According to DFT (r2SCAN), an O atom (bonded to 1 In, 2 Ga and 1 Zn; 3.96 Å from the defect) at interstitial H (charge +1; as a hydroxyl; nearest metals Ga at 2.4 Å, In at 2.6 Å, In at 2.8 Å, Zn at 2.9 Å and Ga at 3.1 Å) in amorphous InGaZnO₄ quenched at 270 K/ps (remark: not checked against measurements; a learned potential made the glass; without the cell's charged background, about 0.2 eV higher per unit of positive charge; with the core hole its sign may differ) has a ΔEB(O 1s, initial state) with respect to the pristine-film O average of 0.44 eV and a change in the atom's initial-state O 1s binding energy on introducing the defect of 0.14 eV.